Computed values

YHfCu4 (P4/mmm) | WC | average DOS within approximately ±0.4 eV of the Fermi level: 0.414 states/eV per atom
Mn2Fe2Co3Ni9 (Pmm2), substitutional gold impurity at the nickel site (site 7 of 9), 11.1% Au | r²SCAN+rVV10 | average DOS within approximately ±0.4 eV of the Fermi level: 0.554 states/eV per atom | spin polarization near the Fermi level: -44.22 % | net spin magnetisation per cell: 24.43 μB | max. atomic spin moment ms: 3.704 μB
LaAg4Zn (F-43m), Au substituting for Ag, 1 in 16 | PBEsol | average DOS within approximately ±0.4 eV of the Fermi level: 0.460 states/eV per atom
Sc5GeS5 (C2/m), substitutional selenium impurity at the sulfur site (site 2 of 3), 1 in 20 | BEEF-vdW | average DOS within approximately ±0.4 eV of the Fermi level: 0.242 states/eV per atom
Ca2CuO3 (Immm), substitutional sodium impurity at the calcium site, 1 in 10 | PBEsol | average DOS within approximately ±0.4 eV of the Fermi level: 0.099 states/eV per atom
TaPd6Te (P4/mmm), neutral palladium monovacancy (next to 8 Pd and 4 Te), 32-atom cell | PBEsol | average DOS within approximately ±0.4 eV of the Fermi level: 0.542 states/eV per atom
Ti5Nb5Mo2 (C2/m), substitutional vanadium impurity at the niobium site (next to 2 Mo, 4 Nb and 8 Ti), 20% V | HSE06 | average DOS within approximately ±0.4 eV of the Fermi level: 0.941 states/eV per atom
Pd3Bi (Pmma), Mg substituting for Bi (site 2 of 2), 1 in 8 | HSE06 | average DOS within approximately ±0.4 eV of the Fermi level: 0.359 states/eV per atom
Sc3N2 (R-3m), substitutional sulfur impurity at the nitrogen site, 1 in 14 | vdW-DF-cx | average DOS within approximately ±0.4 eV of the Fermi level: 0.607 states/eV per atom
TiNb2Ru6Al3 (C2/m), substitutional gallium impurity at the aluminum site (site 2 of 2), 1 in 6 | HSEsol | average DOS within approximately ±0.4 eV of the Fermi level: 0.350 states/eV per atom
GaAlNAs (P222_1), substitutional antimony impurity at the arsenic site, 1 in 8 | HSE06 | average DOS within approximately ±0.4 eV of the Fermi level: 0.117 states/eV per atom
NbMoAs4 (P2/m) | rSCAN | average DOS within approximately ±0.4 eV of the Fermi level: 0.340 states/eV per atom
Ir3Pt (P4/mmm) | TM | average DOS within approximately ±0.4 eV of the Fermi level: 1.071 states/eV per atom
VNi2Ga (P6_3/mmc), neutral nitrogen interstitial, 32-atom cell | BEEF-vdW | average DOS within approximately ±0.4 eV of the Fermi level: 0.759 states/eV per atom
TiCrCo2 (P4/mmm), neutral cobalt monovacancy, 32-atom cell | PBEsol | average DOS within approximately ±0.4 eV of the Fermi level: 0.788 states/eV per atom | spin polarization near the Fermi level: 50.62 % | net spin magnetisation per cell: 29.27 μB | max. atomic spin moment ms: 2.228 μB
TiAl3-type Pd3In (I4/mmm) | r²SCAN+SOC | average DOS within approximately ±0.4 eV of the Fermi level: 0.483 states/eV per atom
Pt2PdSi4 (R-3m) | BLYP | average DOS within approximately ±0.4 eV of the Fermi level: 0.322 states/eV per atom
TiRh2Si (I4/mmm), neutral silicon monovacancy, 32-atom cell | r²SCAN+rVV10 | average DOS within approximately ±0.4 eV of the Fermi level: 0.355 states/eV per atom
FeCo2Ni (P3m1), substitutional chromium impurity at the iron site (next to 9 Fe and 3 Ni), 16.7% Cr | r2SCAN | average DOS within approximately ±0.4 eV of the Fermi level: 0.812 states/eV per atom | spin polarization near the Fermi level: -57.24 % | net spin magnetisation per cell: 38.33 μB | max. atomic spin moment ms: 2.823 μB
Ir2CoNi (I4/mmm) | PBEsol | average DOS within approximately ±0.4 eV of the Fermi level: 1.441 states/eV per atom | spin polarization near the Fermi level: -13.18 % | arithmetic mean of the Voigt and Reuss shear moduli: 166.1 GPa | polycrystalline Young's modulus (Hill): 422.1 GPa | elastic stiffness constant C11: 503.5 GPa | elastic stiffness constant C12: 225.2 GPa
Ba2Zn4AlSn3 (P-4m2), neutral tin monovacancy (4-fold site), 30-atom cell | HSE12 | average DOS within approximately ±0.4 eV of the Fermi level: 0.256 states/eV per atom
In4Al2N3P3 (Cm), neutral N vacancy (2-fold site), 36-atom cell | HSEsol | average DOS within approximately ±0.4 eV of the Fermi level: 0.093 states/eV per atom
Ca6YSe8 (Fm-3m), neutral selenium monovacancy (5-fold site), 30-atom cell | r2SCAN | average DOS within approximately ±0.4 eV of the Fermi level: 0.000 states/eV per atom
L12 TiPd3 | LDA | average DOS within approximately ±0.4 eV of the Fermi level: 0.843 states/eV per atom
Cu2InMnSe4 (I-42m), substitutional nickel impurity at the manganese site, 1 in 4 | r2SCAN | average DOS within approximately ±0.4 eV of the Fermi level: 0.440 states/eV per atom | spin polarization near the Fermi level: 29.93 % | net spin magnetisation per cell: 14.86 μB | max. atomic spin moment ms: 4.277 μB
NbW2MoTe8 (Pmm2) | r²SCAN+rVV10 (remark: doubtful: the average over energy may be far from the value at the Fermi level itself, and can even change the other way) | average DOS within approximately ±0.4 eV of the Fermi level: 0.320 states/eV per atom
Rh4Ge3Si (Pm), substitutional lead impurity at the germanium site (site 3 of 3), 1 in 12 | r²SCAN+SOC | average DOS within approximately ±0.4 eV of the Fermi level: 0.419 states/eV per atom
In4NPAs2 (P-42m), substitutional silicon impurity at the arsenic site, 1 in 8 | PBEsol | average DOS within approximately ±0.4 eV of the Fermi level: 0.218 states/eV per atom
Ti3Nb2VN6 (Pmm2), substitutional antimony impurity at the niobium site (site 1 of 2), 1 in 8 | r²SCAN+D3(BJ)-ATM | average DOS within approximately ±0.4 eV of the Fermi level: 0.442 states/eV per atom
Co2AlSi2 (P-3m1), substitutional palladium impurity at the aluminum site, 1 in 6 | r²SCAN+rVV10 | average DOS within approximately ±0.4 eV of the Fermi level: 0.426 states/eV per atom
pyrite-type IrO2 | MVS | average DOS within approximately ±0.4 eV of the Fermi level: 0.617 states/eV per atom
MgSc4Zr (P4/mmm) | r²SCAN+SOC | average DOS within approximately ±0.4 eV of the Fermi level: 1.365 states/eV per atom